Within HSE06, Co on Hf's site in HfZrO4 in Pc (an ordered alloy, in its lowest form at each charge) (remark: not checked against measurements) is found to have an ε(2−/1−) − E_v of 2.00 eV, a pressure coefficient of the energy separation from the VBM up to the (-1/-2) level of 22 meV/GPa and a linear pressure coefficient of E_CBM − ε(-1/-2) of -11 meV/GPa. Within DD-r2SCAN, a Fe-for-Ga substitution (Fe_Ga) in monoclinic gallium oxide (Ga site type: 6 × O at mean 2.00 Å, spin polarization 4 μB at q = +1 and 5 μB at q = 0) (remark: the spin is unsure) is found to have an ε(0/1+) − E_v of 0.89 eV and an E_c − ε(0/1+) of 4.65 eV. A Hg-for-Si substitution (Hg_Si) in 4H-silicon carbide in P6₃mc (Si_h site, net magnetic moment 1 μB when the charge is -1 and 0 μB when it is -2) was studied in r2SCAN (remark: this method missed its lab check), where its ε(2−/1−) − E_v equals 1.28 eV and its E_c − ε(2−/1−) equals 1.32 eV. A Zn-for-Mg substitution (Zn_Mg) in rutile magnesium fluoride in P4₂/mnm was studied in DD-RSH-CAM (remark: the host's gap may be too wide), where its ε(0/1+) − E_v equals 2.46 eV, its E_c − ε(0/1+) equals 11.75 eV, its ε(2−/0) − E_v equals 12.92 eV and its E_c − ε(2−/0) equals 1.28 eV. Ta_Mo in free-standing monolayer 2H-MoSe₂ was studied in dielectric-dependent range-separated hybrid r2SCAN (remark: depends on the cell's size; a charge is only barely stable; such values missed their lab check), where its ε(0/1+) − E_v equals 0.07 eV, its E_c − ε(0/1+) equals 2.37 eV and its position of the +1/0 defect transition level relative to E_vac equals -5.92 eV. Pt in an interstitial position (Ptᵢ) in wurtzite aluminum nitride in P6₃mc was studied in HSE06 (remark: a lower state may be missing; spin-orbit coupling matters here, and is left out; less sure for a partly filled d or f shell; the host's gap may be too narrow; this method missed its lab check), where its ε(3+/4+) − E_v equals 0.45 eV, its E_c − ε(3+/4+) equals 5.15 eV, its ε(1+/3+) − E_v equals 1.04 eV, its E_c − ε(1+/3+) equals 4.55 eV, its ε(0/1+) − E_v equals 1.82 eV and its E_c − ε(0/1+) equals 3.78 eV. Within r2SCAN with HSE06 band edges, interstitial Mn in alpha-Al2O3 in R-3c (remark: a lower state may be missing; less sure for a partly filled d or f shell; an unsure finite-size correction; the host's gap may be too narrow) is found to have an ε(3+/4+) − E_v of 1.27 eV, an E_c − ε(3+/4+) of 6.84 eV, an ε(2+/3+) − E_v of 3.14 eV and an E_c − ε(2+/3+) of 4.97 eV. Within DD-r2SCAN, a Se-for-O substitution (Se_O) in alpha-quartz silica (total spin moment of 2 μB in the +2 charge state and 1 μB in the +1 charge state, with a metastable structure in the +1 charge state) (remark: the spin is unsure) is found to have an ε(1+/2+) − E_v of 3.24 eV and an E_c − ε(1+/2+) of 7.34 eV. Within r2SCAN+rVV10 with HSE06 band edges, a Pb-for-W substitution (Pb_W) in 2H-tungsten diselenide in P6₃/mmc (remark: spin-orbit coupling matters here, and is left out) is found to have an ε(1−/0) − E_v of 0.61 eV, an E_c − ε(1−/0) of 0.90 eV, an ε(2−/1−) − E_v of 1.06 eV and an E_c − ε(2−/1−) of 0.45 eV. Within rev-vdW-DF2, oxygen substituting for sulfur in a free-standing black-phosphorus-like puckered SnS monolayer (remark: an unsure charge correction; such values missed their lab check) is found to have an ε(0/2+) − E_v of -0.33 eV, an E_c − ε(0/2+) of 1.83 eV and a position of the +2/0 defect transition level relative to E_vac of -5.12 eV. an C atom at an interstitial site inside a suspended 2H-WS₂ monolayer was studied in r2SCAN+rVV10 (remark: the same atoms are lower as another defect; one charge is never the lowest in HSE06 (negative U); such values missed their lab check), where its ε(1+/2+) − E_v equals 0.19 eV, its E_c − ε(1+/2+) equals 1.78 eV, its position of the +2/+1 defect transition level relative to E_vac equals -5.76 eV, its ε(0/1+) − E_v equals -0.16 eV, its E_c − ε(0/1+) equals 2.13 eV and its position of the +1/0 defect transition level relative to E_vac equals -6.11 eV. Within rev-vdW-DF2, substitutional point defect W_B in an unsupported h-BN monolayer (remark: such values missed their lab check) is found to have an ε(1+/2+) − E_v of -1.46 eV, a position of the +2/+1 defect transition level relative to E_vac of -7.43 eV, an ε(0/1+) − E_v of 0.88 eV, a position of the +1/0 defect transition level relative to E_vac of -5.09 eV, an ε(1−/0) − E_v of 4.31 eV and a position of the 0/-1 defect transition level relative to E_vac of -1.67 eV. A Si-for-In substitution (Si_In) in monoclinic InAl₇N₈ in Cm (alloy with ordered site occupancies) was studied in DD-RSH-CAM + a hydrogenic model with r2SCAN's band mass (remark: this method missed its lab check), where its ε(0/1+) − E_v equals 5.17 eV and its E_c − ε(0/1+) equals 0.05 eV. Within HISS, vanadium in an interstitial position in zinc-blende SiGe (alloy with ordered site occupancy, spin-only moment 3 μ_B at charge state +2, 4 μ_B at charge state +1) (remark: this method missed its lab check) is found to have an ε(1+/2+) − E_v of 0.57 eV and an E_c − ε(1+/2+) of 0.78 eV. Ba on Ga's site in CuAu-ordered GaAlAs2 in P-4m2 (an ordered alloy) was studied in r2SCAN with HSE06 band edges (remark: this method missed its lab check), where its ε(1−/0) − E_v equals 0.73 eV and its E_c − ε(1−/0) equals 1.12 eV. A H–N defect pair (Hᵢ–N_O) in baddeleyite (zirconia) (lowest formation energy configuration for each q) was studied in DD-r2SCAN (remark: the pair may not be bound; its two charges lie on unlike sites or axes; not checked against measurements), where its ε(2−/0) − E_v equals 4.92 eV, its pressure coefficient of the energy separation from the VBM up to the (0/-2) level equals 23 meV/GPa and its linear pressure coefficient of E_CBM − ε(0/-2) equals -21 meV/GPa. Within r2SCAN+rVV10 with HSE06 band edges, an Y-for-Ge substitution (Y_Ge) in cristobalite-like germanium diselenide in I4̄2d (remark: less sure for a partly filled d or f shell; this method missed its lab check) is found to have an ε(1−/1+) − E_v of 0.58 eV and an E_c − ε(1−/1+) of 1.80 eV. A H–H defect pair (Hᵢ–Hᵢ) in monoclinic hafnium oxide in P2₁/c (overall spin moment 0 μB when the defect charge is 0, 1 μB when it is -1) was studied in r2SCAN (remark: one charge is never the lowest (negative U); one charge would lose its carrier to a band; this method missed its lab check), where its ε(1−/0) − E_v equals 4.67 eV and its E_c − ε(1−/0) equals -0.08 eV. Within HSE06, B in an interstitial position (Bᵢ) in wurtzite beryllium oxide in P6₃mc (remark: a lower state may be missing; the guest may have taken a host atom's site; the host's gap may be too narrow; this method missed its lab check) is found to have an ε(1+/3+) − E_v of 4.60 eV and an E_c − ε(1+/3+) of 4.96 eV. Within r2SCAN with HSE06 band edges + a polaron self-interaction correction, Na on Mg's site in MgAl2O4 spinel in Fd-3m (remark: the host's gap may be too narrow; this method missed its lab check) is found to have an ε(1−/0) − E_v of 2.00 eV and an E_c − ε(1−/0) of 5.18 eV. Ti in an interstitial position (Tiᵢ) in cubic In₃AlAs₄ in P4̄3m (alloy with ordered site occupancies) was studied in G₀W₀@r2SCAN + r2SCAN+rVV10 relaxation energies (remark: a lower state may be missing; spin-orbit coupling matters here, and is left out; less sure for a partly filled d or f shell; a charge may not be stable; an unsure finite-size correction; not converged with the cell's size; not checked against measurements), where its ε(3+/4+) − E_v equals 0.22 eV. Cu at a substitutional site (Cu_Ge) in α-germanium was studied in G₀W₀@r2SCAN + r2SCAN relaxation energies (remark: an unsure finite-size correction; spin-orbit coupling matters here, and is left out; less sure for a partly filled d or f shell; a charge may not be stable; not converged with the cell's size; not checked against measurements), where its ε(3−/2−) − E_v equals 0.76 eV. interstitial O in amorphous In-Ga-Zn oxide (In:Ga:Zn = 2:1:1) (at a site where it rests at charge 0 as a peroxide ion, with O bonded to In at 2.25 Å, In at 2.38 Å, In at 2.43 Å, and O bonded to In at 2.27 Å, Ga at 2.34 Å, In at 2.47 Å) was studied in r2SCAN (remark: a learned potential made the glass; not checked against measurements, and a related check on crystals missed; one site in one model; includes a lasting rearrangement of the glass), where its ε(2−/0) − E_v equals 0.71 eV. Ta in an interstitial position (Taᵢ) in fluorite calcium fluoride was studied in DD-RSH-CAM (remark: a lower state may be missing; spin-orbit coupling matters here, and is left out; less sure for a partly filled d or f shell; the host's gap may be too wide; this method missed its lab check), where its ε(3+/4+) − E_v equals 6.75 eV, its E_c − ε(3+/4+) equals 6.59 eV, its ε(2+/3+) − E_v equals 9.10 eV, its E_c − ε(2+/3+) equals 4.24 eV, its ε(1+/2+) − E_v equals 10.11 eV and its E_c − ε(1+/2+) equals 3.23 eV. vanadium on Mo's site beside a vacancy of S in free-standing monolayer 2H-MoS₂ was studied in dielectric-dependent range-separated hybrid r2SCAN (remark: such values missed their lab check), where its ε(2−/1−) − E_v equals 2.95 eV, its E_c − ε(2−/1−) equals -0.20 eV and its position of the -1/-2 defect transition level relative to E_vac equals -3.71 eV. Within r2SCAN with HSE06 band edges, a Re-for-Zn substitution (Re_Zn) in rhombohedral indium gallium zinc oxide in R3m (remark: spin-orbit coupling matters here, and is left out; less sure for a partly filled d or f shell; a charge may not be stable; an unsure finite-size correction; the carriers may be the host's own; the host's gap may be too narrow) is found to have an ε(4+/5+) − E_v of 0.16 eV and an E_c − ε(4+/5+) of 2.87 eV. Within DD-RSH-CAM, B on O's site in hexagonal La2O3 in P-3m1 (on the 1a site with 6 La + 6 O neighbours at a mean 2.94 Å) (remark: r2SCAN misplaces the host's 4f levels; the host's gap may be too wide) is found to have an ε(3−/2−) − E_v of 5.42 eV and an E_c − ε(3−/2−) of 0.86 eV. B in an interstitial position (Bᵢ) in periclase (magnesium oxide) was studied in r2SCAN with HSE06 band edges (remark: a lower state may be missing; an unsure finite-size correction; the host's gap may be too narrow), where its ε(0/3+) − E_v equals 4.48 eV and its E_c − ε(0/3+) equals 2.06 eV. A C-for-Ga substitution (C_Ga) in gallium antimonide-I was studied in HSE06 (remark: an unsure finite-size correction; a lower state may be missing; spin-orbit coupling matters here, and is left out; this method missed its lab check), where its ε(0/1+) − E_v equals 0.48 eV, its E_c − ε(0/1+) equals 0.40 eV, its ε(1−/0) − E_v equals 0.75 eV and its E_c − ε(1−/0) equals 0.13 eV. Mo on Ga's site in wurtzite GaN in P63mc was studied in r2SCAN with HSE06 band edges (remark: less sure for a partly filled d or f shell; an unsure finite-size correction; the host's gap may be too narrow), where its ε(2+/3+) − E_v equals 1.02 eV and its E_c − ε(2+/3+) equals 2.20 eV. Within dielectric-dependent range-separated hybrid r2SCAN, Y on Se's site in free-standing monolayer 1T-PtSe2 (remark: the same atoms are lower as another defect; such values missed their lab check) is found to have an ε(0/1+) − E_v of 0.72 eV, an E_c − ε(0/1+) of 1.76 eV, a position of the +1/0 defect transition level relative to E_vac of -5.72 eV, an ε(1−/0) − E_v of 1.23 eV, an E_c − ε(1−/0) of 1.24 eV and a position of the 0/-1 defect transition level relative to E_vac of -5.21 eV. Within HSE06, Te at a substitutional site (Te_Si) in silicon-I (lowest formation energy configuration for each q) is found to have an ε(0/1+) − E_v of 1.01 eV, a pressure coefficient of the energy separation from the VBM up to the (+1/0) level of -11 meV/GPa and a linear pressure coefficient of E_CBM − ε(+1/0) of -6 meV/GPa. Experiment gives Si (Fd-3m) a defect level below the conduction band of 198.8 meV (for Te, neutral substitutional donor, ground state 1s(A1)).